DFT results

Formula & Space group & System & Theory & Remark & Result \\
\hline
(101̄3) twin boundary in MoP with the WC structure & - & - & r2SCAN & not checked against measurements & W_sep 3.49 J/m^2 \\
gaseous SbBr2 & - & name: antimony dibromide & binary-encounter-Bethe (BEB) theory on Hartree-Fock orbitals with an ωB97M-V threshold & not checked against measurements & peak electron-impact TICS 12.5 Å²; electron energy at which the ionization cross section peaks 58 eV \\
amorphous HfO₂ on an amorphous SiO₂ substrate (structural model 2) & - & O atom (bonded to 4 Hf at 2.11 to 2.39 Å; 2.6 Å into the amorphous HfO2 from the interface) in a stack & HSE06 & one small model of the interface & net charge on O from ground-state IAO population analysis -0.83 e \\
additional C atom in a-Ta₂N & - & in one cell, at the most stable site, with nearby atoms Ta 2.12, Ta 2.16, Ta 2.18, Ta 2.20, Ta 2.27, Ta 2.42 Å away, without zero-point energy & PBEsol on rescaled r2SCAN geometries & not checked against measurements; a learned potential made the glass & solution energy at the most stable site (per atom, from diamond) -1.08 eV \\
gas-phase reaction ZrF(OMe)3 → ZrF(OMe)2 + OMe & - & - & PBE0-D3(BJ) & - & length of the Zr-O bond to the dissociating ligand before dissociation 1.916 Å; total bond order to the leaving ligand (Wiberg-Mayer analysis) 0.98; relaxed stretching force constant of the bond being broken 394 N/m; total Bader charge of the departing ligand in the reactant complex -0.65 e; non-ZPE-corrected dissociation energy to fragments in their unrelaxed geometries 501 kJ/mol \\
SiO₂ (amorphous, dried, strained and exposed Si, free OH: 1.4/nm²) & - & N atom (bonded to 2 C and Hf) of intact adsorbed HfCp(NMe2)3, coverage 0.69 per nm² & HSE06 ΔSCF on r2SCAN+rVV10 geometries & not checked against measurements; one small patch, and a learned potential made the glass; the surface is metastable, as it has a lower form; partly dissociated, with a bond stretched by over 18% & N 1s BE shift with respect to N attached to 2 C and one Hf in the free CpHf(NMe2)3 molecule 1.63 eV \\
SiH3(NEt2) adsorbed on Ru(0001), with a full layer of H in fcc hollows & - & coverage 0.99 per nm², intact & r2SCAN+rVV10 & - & net charge of the adsorbed species by Bader partitioning 0.28 e; Δφ upon adsorption -1.05 eV \\
gaseous InH2F & - & name: fluorodihydridoindium & ωB97M-V without VV10//ωB97X-D3(BJ) & - & permanent dipole moment (PDM) 3.11 D \\
O₂ adsorbed on the clean anatase TiO₂(101) surface & - & coverage 0.86 per nm², intact & RPBE-D3//r2SCAN+rVV10 & not checked against measurements & adsorption energy (negative if bound) -0.09 eV \\
non-crystalline InGaZnO₄ & - & O atom (bonded to 2 Ga and 1 Zn at 1.85 to 1.93 Å), defect-free, quenched sample 5 & r2SCAN with semicore states & such values missed their lab check; a learned potential made the glass & ¹⁷O quadrupole coupling C_Q (eQV_zz/h) 5.77 MHz \\
splitting of surface-bound Al(CH₃CH(CH₂)CH₃)2(Me-amd) into the adsorbates Al(CH₃CH(CH₂)CH₃)2 and Me-amd on IrAl(110) terminated by a mixed Al–Ir layer & - & Me-amd: N,N'-dimethylacetamidinate & RPBE//rev-vdW-DF2 & this method puts whole depositions too far uphill & reaction energy with each species adsorbed separately -0.20 eV \\
adlayer of Me-amd on Si-terminated MnP-type RhSi(011) (axes b < a < c) & - & 1.58 nm² cell, Me-amd: N,N'-dimethylacetamidinate & RPBE//rev-vdW-DF2 & not checked against measurements & mean energy of formation per adspecies at a surface density of 0.6 nm⁻², relative to CH₄(g), NH₃(g) and H₂(g) 4.40 eV; mean energy of formation per adspecies at a surface density of 1.3 nm⁻², relative to CH₄(g), NH₃(g) and H₂(g) 4.51 eV; mean energy of formation per adspecies at a surface density of 1.9 nm⁻², relative to CH₄(g), NH₃(g) and H₂(g) 4.71 eV; mean energy of formation per adspecies at a surface density of 2.5 nm⁻², relative to CH₄(g), NH₃(g) and H₂(g) 4.87 eV; mean energy of formation per adspecies at a surface density of 3.2 nm⁻², relative to CH₄(g), NH₃(g) and H₂(g) 5.18 eV; mean energy of formation per adspecies at a surface density of 3.8 nm⁻², relative to CH₄(g), NH₃(g) and H₂(g) 5.56 eV \\
hafnium-alloyed rutile TiO₂ containing 1 Hf in place of Ti per 8 formula units & - & (001) film at 0% biaxial strain, space group C2/m & r2SCAN+rVV10 & not checked against measurements & O contribution to the valence band maximum 0.98; titanium character of the conduction-band-edge states 0.95 \\
4H-SiC & P63mc & interstitial H, 4H polytype, charge +1, atom: C with 1 H at 1.11 Å and 4 Si at 1.94 to 2.01 Å, 1.1 Å from the defect & PBEsol ΔSCF on r2SCAN geometries & such values missed their lab check; it made C-H's shift too negative & C 1s BE shift referenced to the same crystallographic site in the pristine host 1.52 eV; C 1s BE shift referenced to the mean over C sites in the pristine host 1.50 eV \\
2H-tungsten diselenide & No. 194 & Ce on the W site (Ce_W) & r2SCAN+rVV10 & this charge state isn't settled & nearest-neighbour distance d_NN of Ce (neighbour: Se), charge 0 2.74 Å; off-centre displacement of the Ce atom at charge 0 0.01 Å \\
F-covered Al(110) at a coverage of 2.2 F atoms/nm², starting from the clean surface & - & reaction F(g) → F(surface), 0.90 nm² cell & r2SCAN+rVV10 & this method missed its lab check & mean ΔE_rxn from zero up to this coverage -5.40 eV \\
amorphous Al₂O₃ with 7.2 OH/nm² & - & Mo(CO)6 adsorbed on a full inhibitor layer of trichloro(propyl)silane (bound by Si(nPr)Cl3 + H* → SiC3H7Cl2* + HCl; 2.7 per nm²), 1.11 nm² cell & r2SCAN+rVV10 & not checked against measurements; one patch of a glass that a learned potential made; the slab has a lower form & adsorption energy of the intact molecule, negative when bound -0.72 eV \\
a-SiC:H (42 at.% H, Si₄₀C₄₄H₆₀) & - & reaction Si-CH3 + H2O → Si-OH + CH4 of one molecule with one Si-CH3 bond, at one 1.85 Å bond picked for a low transition state, with the attacked Si bonded to 4 C, and the leaving C to 3 H and 1 Si at angles of 105°, 111° and 116° to the bond, before the molecule comes & r2SCAN+rVV10 & the glass is a bond-switching model & attacked-Si Bader charge 2.78 e; Bader charge q(C) of the leaving atom -0.76 e \\
polar orthorhombic (Pca21) HfO2 with N on 1.56% of the anion sites and F on 1.56% of the anion sites & - & stress-free, Hf32O62NF cell & r2SCAN+rVV10 & - & volume per cation site 33.19 Å^3; mean polar displacement of the anions from their fluorite sites 0.284 Å \\
bond cleavage in MoO(NH₃)Cl₃* yielding MoO(NH₂)Cl₃* and H* on the Mo/N-terminated (001) facet of β-phase Mo₂N & - & - & RPBE//rev-vdW-DF2 & - & activation energy from the adsorbed reactant 1.44 eV \\
Pca2_1 HfO₂ (001) slab in vacuum (6 cation layers) & - & polar axis c, with 1 HCl taken up on each face per 26 Å² cell, faces named by its polarization as cut & HSE06 on r2SCAN+rVV10 geometries & not checked against measurements; the film left that phase as it relaxed, and what it became depends on the search; sensitive to the arrangement of H & vacuum level (VL) offset of the +P face with respect to the −P face 0.57 eV \\
bixbyite In2O3 & Ia-3 & Be on In's site, C2-symmetric In site, charge -1, Be relaxed off the site & PBEsol & - & on-site force constant of Be along the softest direction 6.4 eV/Å²; Be self-force constant in the principal direction of intermediate stiffness 13.0 eV/Å²; largest eigenvalue of the on-site force-constant matrix of Be 14.8 eV/Å² \\
gas-phase dissociation GeMe2(iPr) → GeMe2 + iPr & - & - & B2GP-PLYP-D3(BJ)//ωB97X-D3(BJ) & not checked against measurements; a structure keeps a stray imaginary mode & dissociation energy at 0 K 1.80 eV \\
reaction Pt(Cp)* → Pt* + (Cp)* on Si-terminated PtSi(011) (axes b < a < c) & - & - & rev-vdW-DF2 & the saddle has no imaginary mode on a rigid slab & d(Pt–C) at the transition state for the bond being cleaved 3.23 Å; net Bader charge of the adsorbate at the transition state -1.42 e; change in forward activation energy on including zero-point energy -0.01 eV \\